compound  space group  theory  result
CaHPO3·H2O  P21/c, No. 14  r2SCAN + SOC  spin splitting of the valence band 0.00 meV; α (VB spin splitting) 0.00 eV Å; conduction-band spin splitting 0.00 meV; linear spin-splitting coefficient of the conduction band 0.00 eV Å
Cs4Ta2S11  Pca21  r2SCAN+rVV10  mean Bader charge on cesium atoms 0.83 e; mean Bader charge on tantalum atoms 2.12 e; mean Bader charge on sulfur atoms -0.69 e
Ba5Mn3O12Cl apatite  -  r2SCAN+U  G 28.6 GPa; modulus of elasticity in tension 74.4 GPa; Poisson ratio (ν) 0.30; theoretical density 4.84 g/cc; bulk modulus 61.4 GPa; universal anisotropy index (5G_V/G_R + K_V/K_R − 6) 0.05
LaAuTe2  Pm, No. 6  r2SCAN+rVV10  electron effective mass m_n* (density of states) 1.1 m_e; conduction-band effective DOS at 300 K 2.7e+19 cm^-3; energy separation between the two lowest conduction bands 1.00 eV; effective mass of holes 0.80 m_e; hole DOS mass m_dh 1.6 m_e; effective DOS N_v (T = 300 K) 5e+19 cm^-3